First-principles data

Compound & System & Functional & Remark & Segregation energy relative to a substitutional site in bulk Ru (negative = favorable segregation) [eV] \\
\hline
Co at the Σ13 (31-40)[0001] STGB in hcp Ru & substituting for Ru 3.2 Å from the boundary plane, one solute atom per 0.83 nm² & r²SCAN & this method missed its lab check & -0.18 \\